Cu3NiPt2 (C2/m) / LDA / electronic density of states near the Fermi level (within about 0.2 eV) 0.604 states/eV per atom